Computed values

trigonal HfPbS3Te (#156) by r²SCAN (remark: doubtful: it includes the strain energy of another functional's geometry) -> formation energy -0.90 eV per atom
tetragonal RuPt4 (#87) by MACE-MPA-0 (machine-learned potential) -> volume 15.2 Å³ per atom
tetragonal Ni2B (#140), at 8 GPa by PBEsol -> density of states within about 0.2 eV of the Fermi level 0.591 states/eV per atom
monoclinic TaTiGe2 (#10) by HSE06 (remark: without LO-TO splitting) -> highest zone-center phonon frequency 303 cm⁻¹
cubic Sc3SnO (#221) by PBEsol (remark: without LO-TO splitting) -> highest zone-center phonon frequency 455 cm⁻¹
monoclinic In5P2N2Sb (#8) by r²SCAN -> mean distance from N to its 4 nearest neighbours 2.241 Å
tetragonal Ti2Sn (#139), +2.4% shear strain between [001] and [100] by r²SCAN -> lowest optical phonon at the zone centre (negative if imaginary) 189.7 cm⁻¹
orthorhombic CuS2 (#58) by WC -> density of states within about 0.2 eV of the Fermi level 0.430 states/eV per atom
orthorhombic RuAu5 (#65) by PET-OMat-S (machine-learned potential) -> lowest optical phonon at the zone centre (negative if imaginary) 67.55 cm⁻¹
tetragonal Cs3KPt2H4 (#115) by PET-OMAD-S (machine-learned potential) -> lowest optical phonon at the zone centre (negative if imaginary) 11.86 cm⁻¹
tetragonal CoSn2 (#140), -3% uniaxial strain along [110] by HSE06 -> density of states within about 0.2 eV of the Fermi level 0.321 states/eV per atom, energy relative to the unstrained cell 10.63 meV/atom, uniaxial stress, positive in tension -6.357 GPa
Ba2ZrSnO6 (Fm-3m), at 3 GPa by r²SCAN (remark: without LO-TO splitting) -> highest zone-center phonon frequency 798 cm⁻¹
rhombohedral SiB (#160) by PBEsol -> volume 10.2 Å³ per atom
half-Heusler MgCuSb (#216), on the lattice of MgRhSb by PBEsol -> density of states within about 0.2 eV of the Fermi level 0.145 states/eV per atom
Sn3Ge (P-4m2) by PBEsol -> volume 31.7 Å³ per atom
rhombohedral ScTlTe2 (#166) by r²SCAN -> density 6.574 g/cm³, mean distance to the nearest neighbour 3.079 Å, mean distance from Tl to its 6 nearest neighbours 3.446 Å
orthorhombic Sr2SnO4 (#64) by r2SCAN+D3(BJ)-ATM -> volume 14.8 Å³ per atom
PtPdAgSb (F-43m) by SevenNet-0 (machine-learned potential) -> elastic constant C11 128.4 GPa, elastic constant C12 134.2 GPa, elastic constant C44 26.21 GPa
rhombohedral VNbC2 (#166) by LDA -> volume 9.8 Å³ per atom
hexagonal Ti4CuAlN2 (#187) by r²SCAN -> volume 12.7 Å³ per atom
hexagonal AuPd (#187) by PBEsol -> density of states within about 0.2 eV of the Fermi level 0.643 states/eV per atom, mean Fermi velocity 5.163 10⁵ m/s, Drude plasma energy (mean over directions) 5.905 eV, Drude plasma energy (in the basal plane) 6.280 eV, Drude plasma energy (along c) 5.071 eV, resistivity times mean free path, ρλ (mean over directions) 8.865 10⁻¹⁶ Ω m²
trigonal In4P2AsSb (#156), -3% biaxial strain in the (0001) plane, other dimensions held by r²SCAN (remark: without LO-TO splitting) -> highest zone-center phonon frequency 339 cm⁻¹
hexagonal MnAu5 (#189) by TM -> calculated band gap 0.00 eV
monoclinic Cd2HgSeTe2 (#8), +1.12% shear strain between [001] and [010] by r²SCAN -> lowest optical phonon at the zone centre (negative if imaginary) 25.38 cm⁻¹